Q: What does MGGAC give for Mg2Pd3Au3 in Pmm2 (1 + 1 superlattice)?
A: The electronic density of states near the Fermi level (within about 0.4 eV) is 0.318 states/eV per atom.

Task: estimate the vdW-DF-C09 result for orthorhombic Ca2PdIrIn in Pmmm (SL with (m, n) = (1, 1)).
Answer: electronic density of states near the Fermi level (within about 0.4 eV) 0.461 states/eV per atom

Task: estimate the DFT (LDA) result for tetragonal Zr2PtCo3Ge4 in P-4m2.
Answer: electronic density of states near the Fermi level (within about 0.4 eV) 0.575 states/eV per atom

Task: estimate the DFT (r2SCAN) result for Ag2Ga in Cmcm.
Answer: electronic density of states near the Fermi level (within about 0.4 eV) 0.269 states/eV per atom

Q: What does TASK give for Nb2Se3 in P21/m?
A: The electronic density of states near the Fermi level (within about 0.4 eV) is 0.423 states/eV per atom.

Q: What does DFT (r2SCAN) give for trigonal TiCrMo2C2N2 in P3m1 (SL with (m, n) = (1, 1))?
A: The electronic density of states near the Fermi level (within about 0.4 eV) is 0.351 states/eV per atom, the spin polarization ratio near the Fermi energy is -7.35 % and the highest spin magnetic moment among all atomic sites is 0.557 μ_B.

Task: estimate the DFT (PBEsol) result for tetragonal Hf4Pd in I4/mmm.
Answer: electronic density of states near the Fermi level (within about 0.4 eV) 1.015 states/eV per atom

Task: estimate the hybrid DFT (HSE06) result for trigonal Sc4InGaS2 in P-3m1 (SL with (m, n) = (2, 2)).
Answer: electronic density of states near the Fermi level (within about 0.4 eV) 0.409 states/eV per atom

Task: estimate the DFT (r2SCAN) result for trigonal Ir2In3 in P-3m1.
Answer: electronic density of states near the Fermi level (within about 0.4 eV) 0.520 states/eV per atom

Q: What does DFT (r2SCAN) give for orthorhombic Mo2NiPt in Pmm2 (SL with (m, n) = (1, 1))?
A: The electronic density of states near the Fermi level (within about 0.4 eV) is 0.717 states/eV per atom.

Q: What does r²SCAN-L give for tetragonal Nb2Ti2MoWCo2 in P4mm (SL with (m, n) = (1, 1))?
A: The electronic density of states near the Fermi level (within about 0.4 eV) is 0.905 states/eV per atom.

Q: What does DFT (r2SCAN) give for cubic AuZn2 in Fm-3m?
A: The electronic density of states near the Fermi level (within about 0.4 eV) is 0.345 states/eV per atom.

Q: What does DFT (LDA) give for cubic ZrMnCoPb in F-43m (remark: not the ground state)?
A: The electronic density of states near the Fermi level (within about 0.4 eV) is 1.283 states/eV per atom, the spin polarization ratio near the Fermi energy is -45.59 % and the highest spin magnetic moment among all atomic sites is 2.625 μ_B.

Task: estimate the DFT (PBEsol) result for trigonal SrEu2Bi2 in P-3m1.
Answer: electronic density of states near the Fermi level (within about 0.4 eV) 3.174 states/eV per atom, spin polarization ratio near the Fermi energy 98.20 % and highest spin magnetic moment among all atomic sites 6.632 μ_B

Q: What does TASK give for Ti2TaNb in Pmm2 (1 + 1 superlattice)?
A: The electronic density of states near the Fermi level (within about 0.4 eV) is 1.246 states/eV per atom.

Task: estimate the HSEsol result for hexagonal CrMoP2 in P-6m2 (SL with (m, n) = (2, 2)).
Answer: electronic density of states near the Fermi level (within about 0.4 eV) 0.327 states/eV per atom, modulus of rigidity (Hill average) 177.4 GPa, VRH-averaged elastic modulus E 428.5 GPa, Poisson's ratio (Voigt–Reuss–Hill average) 0.208, vL (polycrystal) 8.387 km s⁻¹ and transverse acoustic velocity vT in polycrystalline form 5.093 km s⁻¹